Computed values

crystal & case & theory & remark & ¹⁴N Fermi contact hyperfine constant [MHz] & ¹⁴N dipolar HFCC A_dip (A∥ = A_iso + 2A_dip) [MHz] \\
\hline
w-AlN & scandium–titanium defect pair (Sc_{Al}–Ti_{Al}), charge -1, spin 1, about Cs symmetry, nucleus: N with 2 Al at 1.81 Å, 1 Ti at 2.03 Å and 1 Sc at 2.05 Å, 2.03 Å from the atom with the most spin & r2SCAN on HSE06 geometries & in a test radical the isotropic part was over 25% off the all-electron value & -1.95 & -0.66 \\